Relaxed structures from a DFT study of the reaction O-AlEt2* + H2 → O-AlHEt* + C2H6 (co-reactant's ligand exchange; following O-H* + AlEt3 → O-AlEt2* + C2H6; the grafted Al is bonded to one O and one OH of the surface) on α-cristobalite SiO2(101) with 4.9 single silanols per nm²

They can include metastable forms, forms that only their symmetry keeps from distorting, and reference structures, such as a clean host or a free molecule. Many lattices were held, and may come from another functional. Learned potentials proposed many of the starting structures, and made any amorphous part.

A slab (1 Al, 4 C, 27 H, 64 O and 32 Si atoms), relaxed in r2SCAN+rVV10 with the first 40 atoms held:
128
Lattice="12.8567 0 0 -2.0524 12.6918 0 0 0 25" pbc="T T F"
H 7.08 2.814 6
H 3.353 5.987 6
H -0.375 9.16 6
H 8.755 12.333 6
H 1.73 0.184 6.474
H 10.859 3.357 6.474
H 7.132 6.53 6.474
H 3.405 9.703 6.474
O 5.86 1.102 7.332
O 2.133 4.275 7.332
O 11.262 7.448 7.332
O 7.535 10.621 7.332
Si 6.589 2.542 7.355
Si 2.862 5.715 7.355
Si -0.866 8.888 7.355
Si 8.264 12.061 7.355
Si 2.254 0.294 7.843
O 9.266 0.518 7.774
Si 11.383 3.467 7.843
O 5.539 3.691 7.774
Si 7.656 6.64 7.843
O 1.812 6.864 7.774
Si 3.929 9.813 7.843
O 10.942 10.037 7.774
O 0 2.816 7.898
O 9.129 5.989 7.898
O 5.402 9.162 7.898
O 1.675 12.335 7.898
Si 5.232 0.017 8.345
O 2.383 1.84 8.29
Si 1.505 3.19 8.345
O 11.512 5.013 8.29
Si 10.634 6.363 8.345
O 7.785 8.186 8.29
Si 6.907 9.536 8.345
O 4.058 11.358 8.29
O 7.806 2.577 8.414
O 4.078 5.75 8.414
O 0.351 8.923 8.414
O 9.48 12.096 8.414
Si 9.105 1.718 8.856
O 10.408 2.673 8.869
Si 5.379 4.895 8.856
O 6.683 5.849 8.866
Si 1.651 8.064 8.853
O 2.954 9.02 8.865
Si 10.783 11.237 8.858
O -0.777 12.199 8.864
O 5.219 0.667 9.825
O 1.509 3.839 9.819
O 10.642 7.001 9.827
O 6.959 10.191 9.813
O 1.46 7.469 10.342
O 8.9 1.146 10.359
O 5.192 4.353 10.369
O 10.612 10.657 10.357
O 0.016 2.205 11.24
O 5.451 8.522 11.172
Si 6.25 9.929 11.226
O 1.659 11.745 11.25
Si 4.52 0.449 11.265
Si 0.812 3.617 11.252
O 9.183 5.347 11.259
Si 9.962 6.771 11.267
O 5.214 11.138 11.517
O 3.561 1.694 11.626
O -0.199 4.838 11.567
O 8.94 7.983 11.586
Si 9.362 1.35 11.901
Si 5.641 4.582 11.911
Si 1.908 7.733 11.878
Si 11.062 10.888 11.903
O 10.834 0.759 12.162
O 7.104 3.967 12.19
O 3.386 7.134 12.156
O 2.029 9.303 12.19
O -0.336 10.29 12.22
O -1.7 12.465 12.241
O 9.445 2.911 12.293
O 5.763 6.149 12.295
O 5.721 0.443 12.369
Si 12.385 1.15 12.381
O 1.967 3.655 12.38
Si 8.66 4.318 12.407
O 11.114 6.811 12.403
Si 4.93 7.528 12.354
O 7.376 9.963 12.384
Si 1.223 10.693 12.431
Si -0.413 5.947 12.735
Si 8.712 9.108 12.734
Si 4.976 12.253 12.651
O 8.309 0.52 12.835
Si 3.297 2.822 12.767
O 0.855 6.945 12.824
O 9.972 10.114 12.825
O 4.572 3.816 12.851
O -0.233 1.831 13.841
O 5.186 8.319 13.769
O 1.61 11.33 13.834
O 8.921 5.001 13.863
O 4.584 11.378 14.033
O -0.76 5.207 14.145
H 6.08 8.223 14.136
O 8.346 8.389 14.15
H 4.916 10.458 14.056
H 0.659 1.735 14.207
O 2.909 2.166 14.196
H 9.838 4.971 14.177
H -0.34 4.357 14.322
H 8.747 7.532 14.337
H 3.567 1.667 14.697
H 2.726 8.269 14.816
H 5.39 1.344 15.047
Al 2.861 11.48 15.055
H -0.452 12.19 15.177
H 1.222 8.846 15.517
C 2.276 8.65 15.737
H -0.986 12.387 15.66
C 5.154 0.592 15.817
C 2.996 9.913 16.229
H 4.244 0.94 16.331
H 7.251 0.297 16.377
H 4.048 9.676 16.449
H 2.309 7.833 16.466
C 6.305 0.595 16.841
H 2.58 10.208 17.205
H 6.466 1.579 17.294
H 4.062 12.581 17.655

A slab (1 Al, 4 C, 27 H, 64 O and 32 Si atoms), relaxed in r2SCAN+rVV10 with the first 40 atoms held:
128
Lattice="12.8567 0 0 -2.0524 12.6918 0 0 0 25" pbc="T T F"
H 7.08 2.814 6
H 3.353 5.987 6
H -0.375 9.16 6
H 8.755 12.333 6
H 1.73 0.184 6.474
H 10.859 3.357 6.474
H 7.132 6.53 6.474
H 3.405 9.703 6.474
O 5.86 1.102 7.332
O 2.133 4.275 7.332
O 11.262 7.448 7.332
O 7.535 10.621 7.332
Si 6.589 2.542 7.355
Si 2.862 5.715 7.355
Si -0.866 8.888 7.355
Si 8.264 12.061 7.355
Si 2.254 0.294 7.843
O 9.266 0.518 7.774
Si 11.383 3.467 7.843
O 5.539 3.691 7.774
Si 7.656 6.64 7.843
O 1.812 6.864 7.774
Si 3.929 9.813 7.843
O 10.942 10.037 7.774
O 0 2.816 7.898
O 9.129 5.989 7.898
O 5.402 9.162 7.898
O 1.675 12.335 7.898
Si 5.232 0.017 8.345
O 2.383 1.84 8.29
Si 1.505 3.19 8.345
O 11.512 5.013 8.29
Si 10.634 6.363 8.345
O 7.785 8.186 8.29
Si 6.907 9.536 8.345
O 4.058 11.358 8.29
O 7.806 2.577 8.414
O 4.078 5.75 8.414
O 0.351 8.923 8.414
O 9.48 12.096 8.414
Si 9.108 1.72 8.852
O 10.409 2.677 8.865
Si 5.379 4.893 8.851
O 6.681 5.849 8.865
Si 1.651 8.066 8.856
O 2.954 9.021 8.865
Si 10.775 11.238 8.852
O -0.774 12.188 8.867
O 5.233 0.623 9.847
O 1.528 3.832 9.823
O 10.667 7.013 9.819
O 6.938 10.179 9.821
O 10.523 10.666 10.339
O 8.93 1.152 10.353
O 5.197 4.318 10.35
O 1.472 7.491 10.356
O 0.106 2.125 11.228
O 9.201 5.338 11.206
O 5.435 8.544 11.224
Si 4.591 0.398 11.315
Si 0.857 3.561 11.259
Si 9.985 6.755 11.251
Si 6.251 9.945 11.255
O 1.727 11.69 11.322
O -0.185 4.75 11.596
O 8.957 7.953 11.582
O 5.259 11.172 11.581
O 3.604 1.636 11.657
Si 9.41 1.371 11.886
Si 5.68 4.555 11.878
Si 1.923 7.696 11.9
Si 11.04 10.832 11.865
O -0.355 10.178 12.004
O 10.878 0.752 12.138
O 7.146 3.938 12.141
O 5.798 6.127 12.229
O 3.401 7.098 12.169
O 9.533 2.939 12.259
O 2.019 9.252 12.31
O -1.672 12.391 12.276
O 5.762 0.415 12.436
Si 12.433 1.095 12.374
O 2.014 3.6 12.388
Si 8.696 4.313 12.364
O 11.139 6.761 12.386
Si 4.95 7.494 12.366
O 7.404 9.935 12.391
Si 1.152 10.62 12.407
Si -0.403 5.884 12.735
Si 8.722 9.065 12.739
O 8.349 0.609 12.832
Si 3.36 2.79 12.768
O 4.625 3.795 12.84
O 0.875 6.87 12.822
O 9.997 10.055 12.834
Si 5.054 12.266 12.763
O -0.186 1.795 13.83
O 8.931 5.022 13.816
O 5.207 8.172 13.831
O 1.246 11.239 13.868
H 6.129 8.141 14.134
O 8.361 8.321 14.145
H 0.717 1.749 14.176
O 3.015 2.164 14.23
H 9.84 4.977 14.151
O -0.756 5.167 14.157
H 5.114 10.584 14.221
O 4.867 11.516 14.191
H -0.39 4.287 14.308
H 8.712 7.431 14.275
H 3.728 1.771 14.748
H 2.636 7.43 15.01
H 3.03 9.91 15.098
H 5.196 0.633 15.344
H 1.135 8.25 15.447
Al 1.402 11.478 15.55
C 2.155 8.038 15.778
C 2.944 9.314 16.02
C 4.623 0.222 16.189
H 3.977 9.118 16.318
H 0.249 10.863 16.441
H 3.975 1.026 16.573
H 2.091 7.44 16.69
H 2.511 9.9 16.844
H 4.297 11.811 16.933
C 3.559 12.527 17.301
H 6.161 0.702 17.68
H 3.048 12.072 18.156

A slab (1 Al, 4 C, 27 H, 64 O and 32 Si atoms), relaxed in r2SCAN+rVV10 with the first 40 atoms held:
128
Lattice="12.8567 0 0 -2.0524 12.6918 0 0 0 25" pbc="T T F"
H 7.08 2.814 6
H 3.353 5.987 6
H -0.375 9.16 6
H 8.755 12.333 6
H 1.73 0.184 6.474
H 10.859 3.357 6.474
H 7.132 6.53 6.474
H 3.405 9.703 6.474
O 5.86 1.102 7.332
O 2.133 4.275 7.332
O 11.262 7.448 7.332
O 7.535 10.621 7.332
Si 6.589 2.542 7.355
Si 2.862 5.715 7.355
Si -0.866 8.888 7.355
Si 8.264 12.061 7.355
Si 2.254 0.295 7.843
O 9.267 0.518 7.774
Si 11.383 3.467 7.843
O 5.539 3.691 7.774
Si 7.656 6.64 7.843
O 1.812 6.864 7.774
Si 3.929 9.813 7.843
O 10.941 10.037 7.774
O 0 2.816 7.898
O 9.129 5.989 7.898
O 5.402 9.162 7.898
O 1.675 12.335 7.898
Si 5.232 0.017 8.345
O 2.383 1.84 8.29
Si 1.505 3.19 8.345
O 11.512 5.013 8.29
Si 10.634 6.363 8.345
O 7.785 8.186 8.29
Si 6.907 9.536 8.345
O 4.058 11.358 8.29
O 7.806 2.577 8.414
O 4.078 5.75 8.414
O 0.351 8.923 8.414
O 9.481 12.096 8.414
Si 9.105 1.718 8.856
O 10.407 2.674 8.867
Si 5.379 4.894 8.856
O 6.682 5.849 8.865
Si 1.651 8.064 8.853
O 2.954 9.021 8.864
Si 10.783 11.237 8.857
O -0.776 12.198 8.863
O 5.218 0.667 9.825
O 1.51 3.844 9.816
O 10.635 7.004 9.826
O 6.954 10.195 9.811
O 1.462 7.47 10.342
O 8.907 1.138 10.357
O 5.191 4.347 10.367
O 10.615 10.657 10.357
O 0.02 2.21 11.235
Si 0.813 3.624 11.248
O 5.454 8.526 11.176
Si 6.248 9.935 11.226
Si 4.521 0.451 11.266
O 9.175 5.36 11.267
Si 9.96 6.78 11.269
O 1.662 11.746 11.254
O 5.211 11.144 11.52
O 3.558 1.695 11.62
O -0.198 4.844 11.564
O 8.946 7.998 11.594
Si 9.369 1.354 11.897
Si 5.642 4.576 11.908
Si 1.913 7.734 11.877
Si 11.069 10.894 11.899
O 10.841 0.765 12.169
O 7.105 3.96 12.184
O 3.392 7.136 12.15
O 2.033 9.305 12.188
O -0.332 10.288 12.217
O -1.69 12.471 12.233
O 9.452 2.918 12.273
O 5.767 6.145 12.285
O 5.723 0.452 12.37
Si 12.393 1.155 12.378
O 1.97 3.661 12.376
Si 8.659 4.319 12.407
O 11.12 6.817 12.396
Si 4.937 7.526 12.353
O 7.378 9.977 12.38
Si 1.227 10.693 12.434
Si -0.411 5.952 12.733
Si 8.713 9.127 12.737
Si 4.979 12.263 12.652
O 8.314 0.527 12.832
Si 3.295 2.822 12.762
O 0.86 6.947 12.823
O 9.979 10.127 12.827
O 4.572 3.813 12.85
O -0.211 1.835 13.837
O 5.198 8.307 13.771
O 1.61 11.328 13.838
O 8.916 4.98 13.872
O 4.589 11.4 14.041
O -0.757 5.208 14.141
H 6.089 8.205 14.141
H 4.936 10.487 14.081
H 0.7 1.789 14.168
O 2.894 2.163 14.188
H 9.834 4.962 14.183
O 8.333 8.431 14.16
H -0.353 4.348 14.307
H 8.832 7.654 14.435
H 3.545 1.647 14.683
H 2.771 8.24 14.788
H 11.411 8.532 14.757
H 5.353 1.343 15.105
Al 2.86 11.472 15.058
H 11.477 8.04 15.314
H 1.262 8.823 15.475
C 2.313 8.623 15.704
C 5.108 0.574 15.856
C 3.034 9.884 16.202
H 4.177 0.898 16.347
H 2.335 7.806 16.434
H 4.09 9.651 16.401
H 7.195 0.319 16.467
C 6.229 0.58 16.912
H 2.635 10.161 17.191
H 6.351 1.555 17.395
H 3.984 12.539 17.701

A slab (1 Al, 4 C, 27 H, 64 O and 32 Si atoms), relaxed in r2SCAN+rVV10 with the first 40 atoms held:
128
Lattice="12.8567 0 0 -2.0524 12.6918 0 0 0 25" pbc="T T F"
H 7.08 2.814 6
H 3.353 5.987 6
H -0.375 9.16 6
H 8.755 12.333 6
H 1.73 0.184 6.474
H 10.859 3.357 6.474
H 7.132 6.53 6.474
H 3.405 9.703 6.474
O 5.86 1.102 7.332
O 2.133 4.275 7.332
O 11.262 7.448 7.332
O 7.535 10.621 7.332
Si 6.589 2.542 7.355
Si 2.862 5.715 7.355
Si -0.866 8.888 7.355
Si 8.264 12.061 7.355
Si 2.254 0.295 7.843
O 9.267 0.518 7.774
Si 11.383 3.467 7.843
O 5.539 3.691 7.774
Si 7.656 6.64 7.843
O 1.812 6.864 7.774
Si 3.929 9.813 7.843
O 10.941 10.037 7.774
O 0 2.816 7.898
O 9.129 5.989 7.898
O 5.402 9.162 7.898
O 1.675 12.335 7.898
Si 5.232 0.017 8.345
O 2.383 1.84 8.29
Si 1.505 3.19 8.345
O 11.512 5.013 8.29
Si 10.634 6.363 8.345
O 7.785 8.186 8.29
Si 6.907 9.536 8.345
O 4.058 11.358 8.29
O 7.806 2.577 8.414
O 4.078 5.75 8.414
O 0.351 8.923 8.414
O 9.481 12.096 8.414
Si 9.105 1.718 8.856
O 10.407 2.674 8.868
Si 5.379 4.895 8.856
O 6.683 5.849 8.865
Si 1.651 8.064 8.852
O 2.954 9.021 8.864
Si 10.783 11.236 8.857
O -0.777 12.198 8.863
O 5.221 0.669 9.824
O 1.508 3.839 9.819
O 10.64 7.002 9.826
O 6.956 10.191 9.813
O 1.46 7.47 10.341
O 8.904 1.144 10.36
O 5.191 4.352 10.368
O 10.61 10.65 10.352
O 0.01 2.211 11.242
O 5.452 8.522 11.175
Si 6.25 9.93 11.227
O 1.66 11.745 11.241
Si 4.52 0.45 11.262
Si 0.81 3.621 11.252
O 9.183 5.349 11.259
Si 9.961 6.773 11.267
O 5.212 11.137 11.522
O 3.558 1.694 11.62
O -0.197 4.845 11.567
O 8.938 7.985 11.588
Si 9.363 1.351 11.902
Si 5.64 4.579 11.91
Si 1.91 7.735 11.876
Si 11.062 10.887 11.895
O 10.834 0.76 12.17
O 7.104 3.966 12.186
O 3.387 7.135 12.153
O 2.034 9.307 12.186
O -0.336 10.286 12.207
O -1.697 12.466 12.219
O 9.445 2.913 12.291
O 5.762 6.147 12.295
O 5.718 0.444 12.369
Si 12.388 1.148 12.38
O 1.966 3.655 12.38
Si 8.659 4.319 12.406
O 11.114 6.815 12.401
Si 4.931 7.527 12.354
O 7.377 9.964 12.386
Si 1.222 10.693 12.421
Si -0.412 5.954 12.734
Si 8.714 9.112 12.736
Si 4.974 12.256 12.653
O 8.307 0.522 12.835
Si 3.295 2.819 12.763
O 0.856 6.951 12.823
O 9.973 10.118 12.822
O 4.571 3.812 12.85
O -0.217 1.815 13.843
O 5.185 8.314 13.772
O 1.601 11.336 13.823
O 8.916 5.001 13.863
O 4.579 11.386 14.039
O -0.761 5.218 14.145
H 6.077 8.217 14.142
H 4.918 10.469 14.067
H 0.684 1.737 14.19
O 2.905 2.157 14.19
H 9.831 4.967 14.182
O 8.35 8.397 14.154
H -0.32 4.382 14.341
H 8.758 7.545 14.347
H 3.56 1.643 14.68
H 2.731 8.225 14.799
Al 2.848 11.467 15.049
H 5.382 1.33 15.104
H -0.678 11.803 15.074
H 1.206 8.84 15.42
H -1.351 11.877 15.388
C 2.245 8.627 15.692
C 5.112 0.565 15.851
C 2.967 9.882 16.202
H 4.179 0.905 16.327
H 2.227 7.82 16.432
H 4.013 9.635 16.439
H 7.179 0.253 16.505
C 6.213 0.549 16.927
H 2.538 10.173 17.174
H 6.355 1.526 17.401
H 3.929 12.524 17.721

A slab (1 Al, 4 C, 27 H, 64 O and 32 Si atoms), relaxed in r2SCAN+rVV10 with the first 40 atoms held:
128
Lattice="12.8567 0 0 -2.0524 12.6918 0 0 0 25" pbc="T T F"
H 7.08 2.814 6
H 3.353 5.987 6
H -0.375 9.16 6
H 8.755 12.333 6
H 1.73 0.184 6.474
H 10.859 3.357 6.474
H 7.132 6.53 6.474
H 3.405 9.703 6.474
O 5.86 1.102 7.332
O 2.133 4.275 7.332
O 11.262 7.448 7.332
O 7.535 10.621 7.332
Si 6.589 2.542 7.355
Si 2.862 5.715 7.355
Si -0.866 8.888 7.355
Si 8.264 12.061 7.355
Si 2.254 0.295 7.843
O 9.267 0.518 7.774
Si 11.383 3.467 7.843
O 5.539 3.691 7.774
Si 7.656 6.64 7.843
O 1.812 6.864 7.774
Si 3.929 9.813 7.843
O 10.941 10.037 7.774
O 0 2.816 7.898
O 9.129 5.989 7.898
O 5.402 9.162 7.898
O 1.675 12.335 7.898
Si 5.232 0.017 8.345
O 2.383 1.84 8.29
Si 1.505 3.19 8.345
O 11.512 5.013 8.29
Si 10.634 6.363 8.345
O 7.785 8.186 8.29
Si 6.907 9.536 8.345
O 4.058 11.358 8.29
O 7.806 2.577 8.414
O 4.078 5.75 8.414
O 0.351 8.923 8.414
O 9.481 12.096 8.414
Si 9.105 1.717 8.856
O 10.407 2.674 8.868
Si 5.379 4.895 8.856
O 6.682 5.848 8.865
Si 1.651 8.065 8.852
O 2.954 9.021 8.864
Si 10.783 11.237 8.856
O -0.777 12.199 8.863
O 5.222 0.671 9.823
O 1.508 3.841 9.818
O 10.63 7 9.829
O 6.96 10.196 9.81
O 1.466 7.472 10.342
O 8.91 1.133 10.356
O 5.189 4.351 10.368
O 10.613 10.652 10.353
O 0.012 2.218 11.246
O 5.463 8.522 11.173
Si 6.252 9.935 11.222
O 1.661 11.751 11.243
Si 4.524 0.453 11.262
Si 0.812 3.627 11.253
O 9.179 5.361 11.285
Si 9.961 6.782 11.278
O 5.21 11.139 11.511
O 3.564 1.699 11.621
O -0.19 4.853 11.571
O 8.947 8 11.606
Si 9.37 1.345 11.897
Si 5.645 4.577 11.908
Si 1.922 7.742 11.876
Si 11.074 10.894 11.892
O 10.842 0.756 12.174
O 7.105 3.954 12.179
O 3.398 7.141 12.154
O 2.045 9.313 12.183
O -0.328 10.287 12.207
O -1.683 12.472 12.218
O 9.452 2.909 12.271
O 5.771 6.145 12.29
O 5.724 0.446 12.367
Si 12.394 1.15 12.381
O 1.97 3.66 12.379
Si 8.658 4.309 12.414
O 11.124 6.825 12.402
Si 4.944 7.527 12.353
O 7.38 9.982 12.378
Si 1.229 10.697 12.424
Si 4.978 12.254 12.647
Si -0.403 5.965 12.736
Si 8.717 9.138 12.741
O 8.314 0.518 12.831
Si 3.299 2.824 12.763
O 0.867 6.961 12.826
O 9.986 10.133 12.828
O 4.575 3.816 12.854
O -0.209 1.809 13.848
O 5.205 8.314 13.769
O 1.608 11.336 13.827
O 8.902 4.95 13.888
O 4.586 11.38 14.03
H 6.097 8.213 14.139
H 4.926 10.463 14.058
H 0.704 1.767 14.173
O 2.902 2.163 14.189
H 9.818 4.943 14.203
O -0.745 5.234 14.152
O 8.332 8.463 14.171
H -0.3 4.402 14.35
H 8.883 7.75 14.509
H 3.556 1.644 14.677
H 2.787 8.244 14.809
H 5.388 1.343 15.043
Al 2.861 11.478 15.044
H 11.12 8.389 15.209
H 11.328 7.706 15.424
H 1.248 8.837 15.416
C 2.287 8.64 15.697
C 5.153 0.588 15.811
C 2.986 9.906 16.214
H 4.241 0.935 16.324
H 7.25 0.304 16.371
H 2.274 7.832 16.438
H 4.032 9.675 16.463
C 6.302 0.591 16.836
H 2.54 10.195 17.178
H 6.454 1.572 17.298
H 4.062 12.568 17.644

A slab (1 Al, 4 C, 27 H, 64 O and 32 Si atoms), relaxed in r2SCAN+rVV10 with the first 40 atoms held:
128
Lattice="12.8567 0 0 -2.0524 12.6918 0 0 0 25" pbc="T T F"
H 7.08 2.814 6
H 3.353 5.987 6
H -0.375 9.16 6
H 8.755 12.333 6
H 1.73 0.184 6.474
H 10.859 3.357 6.474
H 7.132 6.53 6.474
H 3.405 9.703 6.474
O 5.86 1.102 7.332
O 2.133 4.275 7.332
O 11.262 7.448 7.332
O 7.535 10.621 7.332
Si 6.589 2.542 7.355
Si 2.862 5.715 7.355
Si -0.866 8.888 7.355
Si 8.264 12.061 7.355
Si 2.254 0.294 7.843
O 9.266 0.518 7.774
Si 11.383 3.467 7.843
O 5.539 3.691 7.774
Si 7.656 6.64 7.843
O 1.812 6.864 7.774
Si 3.929 9.813 7.843
O 10.942 10.037 7.774
O 0 2.816 7.898
O 9.129 5.989 7.898
O 5.402 9.162 7.898
O 1.675 12.335 7.898
Si 5.232 0.017 8.345
O 2.383 1.84 8.29
Si 1.505 3.19 8.345
O 11.512 5.013 8.29
Si 10.634 6.363 8.345
O 7.785 8.186 8.29
Si 6.907 9.536 8.345
O 4.058 11.358 8.29
O 7.806 2.577 8.414
O 4.078 5.75 8.414
O 0.351 8.923 8.414
O 9.48 12.096 8.414
Si 9.105 1.717 8.856
O 10.407 2.673 8.868
Si 5.379 4.895 8.856
O 6.682 5.85 8.866
Si 1.651 8.065 8.852
O 2.955 9.021 8.865
Si 10.783 11.237 8.857
O -0.776 12.199 8.864
O 5.222 0.671 9.824
O 1.509 3.841 9.818
O 10.641 7.002 9.827
O 6.957 10.193 9.813
O 1.462 7.469 10.34
O 8.903 1.139 10.358
O 5.192 4.352 10.369
O 10.613 10.654 10.355
O 0.012 2.216 11.246
O 5.457 8.523 11.177
Si 6.252 9.932 11.228
O 1.662 11.749 11.242
Si 4.523 0.453 11.262
Si 0.812 3.626 11.252
O 9.182 5.356 11.269
Si 9.963 6.779 11.27
O 5.213 11.138 11.523
O 3.561 1.696 11.622
O -0.192 4.852 11.566
O 8.946 7.995 11.59
Si 9.366 1.35 11.899
Si 5.643 4.58 11.911
Si 1.914 7.738 11.874
Si 11.068 10.892 11.897
O 10.837 0.758 12.167
O 7.107 3.966 12.189
O 3.39 7.137 12.153
O 2.038 9.31 12.18
O -0.331 10.29 12.21
O -1.69 12.47 12.224
O 9.449 2.913 12.282
O 5.765 6.147 12.296
O 5.722 0.447 12.369
Si 12.389 1.15 12.381
O 1.971 3.662 12.377
Si 8.662 4.318 12.41
O 11.118 6.822 12.402
Si 4.934 7.527 12.356
O 7.38 9.972 12.385
Si 1.227 10.696 12.422
Si -0.408 5.96 12.734
Si 8.718 9.122 12.737
Si 4.977 12.258 12.654
O 8.311 0.524 12.835
Si 3.297 2.823 12.764
O 0.86 6.958 12.824
O 9.978 10.127 12.826
O 4.574 3.814 12.851
O -0.223 1.815 13.847
O 5.187 8.314 13.774
O 1.611 11.333 13.825
O 8.921 4.984 13.872
O 4.583 11.391 14.042
O -0.758 5.224 14.145
H 6.078 8.216 14.144
H 4.921 10.474 14.072
H 0.678 1.738 14.196
O 2.9 2.166 14.191
H 9.838 4.958 14.186
O 8.348 8.412 14.157
H -0.31 4.395 14.348
H 8.789 7.584 14.379
H 3.553 1.657 14.69
H 2.693 8.251 14.817
H 5.364 1.343 15.089
Al 2.855 11.476 15.053
H -0.482 12.058 15.184
H 1.192 8.868 15.493
C 2.239 8.651 15.729
H -1.026 12.243 15.661
C 5.11 0.58 15.843
C 2.982 9.902 16.219
H 4.177 0.911 16.326
H 4.03 9.647 16.433
H 7.19 0.311 16.471
H 2.244 7.84 16.466
C 6.223 0.584 16.907
H 2.577 10.202 17.198
H 6.35 1.562 17.383
H 3.964 12.552 17.7

A slab (1 Al, 4 C, 25 H, 64 O and 32 Si atoms), relaxed in r2SCAN+rVV10 with the first 40 atoms held:
126
Lattice="12.8567 0 0 -2.0524 12.6918 0 0 0 25" pbc="T T F"
H 7.08 2.814 6
H 3.353 5.987 6
H -0.375 9.16 6
H 8.755 12.333 6
H 1.73 0.184 6.474
H 10.859 3.357 6.474
H 7.132 6.53 6.474
H 3.405 9.703 6.474
O 5.86 1.102 7.332
O 2.133 4.275 7.332
O 11.262 7.448 7.332
O 7.535 10.621 7.332
Si 6.589 2.542 7.355
Si 2.862 5.715 7.355
Si -0.866 8.888 7.355
Si 8.264 12.061 7.355
Si 2.254 0.294 7.843
O 9.266 0.518 7.774
Si 11.383 3.467 7.843
O 5.539 3.691 7.774
Si 7.656 6.64 7.843
O 1.812 6.864 7.774
Si 3.929 9.813 7.843
O 10.942 10.037 7.774
O 0 2.816 7.898
O 9.129 5.989 7.898
O 5.402 9.162 7.898
O 1.675 12.335 7.898
Si 5.232 0.017 8.345
O 2.383 1.84 8.29
Si 1.505 3.19 8.345
O 11.512 5.013 8.29
Si 10.634 6.363 8.345
O 7.785 8.186 8.29
Si 6.907 9.536 8.345
O 4.058 11.358 8.29
O 7.806 2.577 8.414
O 4.078 5.75 8.414
O 0.351 8.923 8.414
O 9.48 12.096 8.414
Si 9.105 1.717 8.856
O 10.407 2.674 8.868
Si 5.379 4.895 8.855
O 6.682 5.85 8.866
Si 1.651 8.065 8.852
O 2.955 9.021 8.866
Si 10.783 11.237 8.856
O -0.776 12.199 8.864
O 5.224 0.669 9.824
O 1.51 3.842 9.817
O 10.64 7.001 9.827
O 6.954 10.193 9.813
O 1.46 7.475 10.342
O 8.91 1.136 10.358
O 5.193 4.346 10.366
O 10.61 10.651 10.351
O 0.016 2.217 11.247
O 5.458 8.523 11.18
Si 6.253 9.932 11.231
O 1.673 11.742 11.244
Si 4.527 0.45 11.264
Si 0.816 3.627 11.252
O 9.182 5.36 11.275
Si 9.965 6.782 11.273
O 5.215 11.139 11.531
O 3.56 1.69 11.622
O -0.187 4.854 11.568
O 8.95 7.999 11.595
Si 9.374 1.351 11.898
Si 5.647 4.573 11.906
Si 1.919 7.736 11.876
Si 11.072 10.89 11.89
O 3.394 7.129 12.145
O 10.844 0.758 12.173
O 7.11 3.958 12.184
O 2.044 9.305 12.198
O -0.327 10.283 12.196
O -1.682 12.469 12.214
O 9.458 2.914 12.274
O 5.769 6.141 12.287
O 5.725 0.451 12.372
Si 12.398 1.148 12.38
O 1.976 3.662 12.376
Si 8.665 4.315 12.411
O 11.124 6.824 12.402
Si 4.938 7.52 12.354
O 7.382 9.972 12.386
Si 1.228 10.692 12.424
Si -0.404 5.961 12.736
Si 8.722 9.127 12.741
Si 4.982 12.264 12.657
O 8.317 0.529 12.834
Si 3.3 2.82 12.762
O 4.579 3.808 12.85
O 0.867 6.957 12.83
O 9.983 10.132 12.825
O -0.205 1.805 13.848
O 5.187 8.295 13.776
O 1.6 11.333 13.827
O 8.918 4.969 13.879
O -0.756 5.228 14.148
H 4.939 10.498 14.093
O 4.59 11.41 14.052
H 0.708 1.765 14.171
O 2.9 2.166 14.19
H 9.834 4.945 14.194
H 6.072 8.186 14.158
O 8.355 8.425 14.164
H -0.3 4.406 14.36
H 8.828 7.625 14.416
H 3.545 1.643 14.686
Al 2.851 11.445 15.05
H 5.326 1.304 15.2
H 3.147 8.941 15.485
C 5.029 0.519 15.915
C 3.05 9.825 16.131
H 4.057 0.824 16.333
H 0.917 9.534 16.531
H 7.057 0.249 16.695
H 3.981 9.856 16.716
C 6.058 0.511 17.06
C 1.858 9.624 17.084
H 6.143 1.48 17.561
H 1.956 8.724 17.7
H 1.741 10.468 17.772
H 3.744 12.463 17.821
